First-principles data

Compound  System  Method  Remark  Result
amorphous SiO2 with 4.1 OH per nm²  C atom (in C8H11O2Si; bonded to 3 H and O; one of 2 alike) of the adsorbed product of the step O-H* + SiPh(OMe)3 → O-SiPh(OMe)2* + MeOH, coverage 0.69 per nm²  PBEsol ΔSCF on r2SCAN+rVV10 geometries  its lab check passed, but had no case like this; one small patch, and a learned potential made the glass; the surface is metastable, as it has a lower form; the product may have lower forms  C 1s XPS peak position on a binding-energy scale zeroed at the adsorbate-free surface's vacuum level and calibrated with one measured line 292.32 eV
surface-hydroxylated m-HfO2(-111) (2.3 OH_t and 2.3 OH_br per nm²)  C atom (in C7H9Ru; bonded to H, 2 C and Ru; one of 4 alike) of the adsorbed product of the step O-H* + Ru(EtCp)(dmpd) → O-Ru(EtCp)* + Hdmpd (dmpd = 2,4-dimethylpentadienyl), adsorption density 0.76 nm⁻²  r2SCAN ΔSCF on r2SCAN+rVV10 geometries  its lab check passed, but had no case like this; the product may have lower forms  C 1s XPS peak position on a binding-energy scale zeroed at the adsorbate-free surface's vacuum level and calibrated with one measured line 289.90 eV
Mo(110)-(2×1)-O (θ = 1/2, 3-fold hollow sites)  C atom (bonded to 3 H and C; one of 4 alike) of intact adsorbed SiH3(NiPr2), adsorption density 0.89 nm⁻²  RPBE ΔSCF on r2SCAN+rVV10 geometries  its lab check passed, but had no case like this; at best metastable, as a reacted form is lower; the hole is probably overscreened in this small cell  BE(C 1s) relative to the Fermi edge with single-line experimental calibration 284.64 eV
Ru(0001)-(2×2) with 0.25 ML of O in hcp sites  C atom (bonded to 2 O and C) of intact adsorbed acetic acid, adsorption density 0.99 nm⁻²  r2SCAN ΔSCF on r2SCAN+rVV10 geometries  -  BE(C 1s) relative to the Fermi edge with single-line experimental calibration 287.69 eV
monoclinic HfO2(001) film with TaC(001) top and bottom electrodes  C atom (bonded to 6 Ta at 2.21 to 2.27 Å; 4.4 Å into the electrode from the electrode's outer plane) in a stack  LAK ΔSCF on r2SCAN geometries  atoms' shifts narrowly missed their lab check; one small model of the interface  C 1s XPS peak position in binding energy (EF = 0, calibrated to one measured peak) 283.02 eV; C 1s chemical shift from the mean binding energy in the electrode interior -0.01 eV
β-Si3N4(0001) with 6.0 NH2 and 6.0 NH per nm²  C atom (bonded to 3 H and B; one of 3 alike) of intact adsorbed BMe3, coverage 0.67 per nm²  PBEsol ΔSCF on r2SCAN+rVV10 geometries  its lab check passed, but had no case like this  C 1s XPS peak position on a binding-energy scale zeroed at the adsorbate-free surface's vacuum level and calibrated with one measured line 287.09 eV
gaseous chlorodiethylaluminium (AlEt2Cl)  C atom (bonded to 3 H and C; one of 2 alike), isolated molecule  HSE06 ΔSCF on r2SCAN+rVV10 geometries  its lab check passed, but lacked some of these elements  C 1s ionization potential (IP, relative to vacuum, aligned to one experimental line) 290.54 eV; C 1s chemical shift referenced to the carbon atom bonded to 4 H in the free CH4 molecule -0.30 eV
adsorbate-free W (110) facet  C atom (bonded to 3 C and Ru) of intact adsorbed Ru(EtCp)2, adsorption density 0.88 nm⁻²  PBEsol ΔSCF on r2SCAN+rVV10 geometries  its lab check passed, but had no case like this; partly dissociated, with a bond stretched by over 18%  BE(C 1s) relative to the Fermi edge with single-line experimental calibration 284.80 eV
InGaZnO4 (amorphous, 6.9 surface OH per nm²)  C atom (in a molecule with no bond to the surface; bonded to 3 H and C; one of 2 alike) of intact adsorbed Ru(EtCp)2, adsorption density 0.86 nm⁻²  HSE06 ΔSCF on r2SCAN+rVV10 geometries  its lab check passed, but had no case like this; one small patch, and a learned potential made the glass; the surface is metastable, as it has a lower form  C 1s XPS peak position on a binding-energy scale zeroed at the adsorbate-free surface's vacuum level and calibrated with one measured line 289.62 eV
bare (110) face of RuAl  C atom (in C2H5; bonded to 3 H and C, and to Ru of the surface; one of 2 alike) of reacted GaEt3 (split into C2H5Ga (on Al and Ru) and 2 × C2H5 (on Ru)), adsorption density 1.00 nm⁻²  PBEsol ΔSCF on r2SCAN+rVV10 geometries  its lab check passed, but had no case like this; other products may be lower  BE(C 1s) relative to the Fermi edge with single-line experimental calibration 285.27 eV
hydroxylated (0001) surface of α-Al2O3 with a bridging OH density of 15.3 nm⁻²  C atom (bonded to 3 H and C; one of 4 alike) of intact adsorbed Zr(NEtMe)4, adsorption density 0.73 nm⁻²  r2SCAN ΔSCF on r2SCAN+rVV10 geometries  its lab check passed, but had no case like this  C 1s XPS peak position on a binding-energy scale zeroed at the adsorbate-free surface's vacuum level and calibrated with one measured line 289.01 eV
adsorbate-free Ir (111) facet  C atom (in C4CrO4; bonded to O and Cr, and to Ir of the surface) of reacted Cr(CO)6 (split into C4CrO4 (on Ir) and 2 × CO (on Ir)), adsorption density 0.98 nm⁻²  r2SCAN ΔSCF on r2SCAN+rVV10 geometries  its lab check passed, but had no case like this; other products may be lower  BE(C 1s) relative to the Fermi edge with single-line experimental calibration 285.31 eV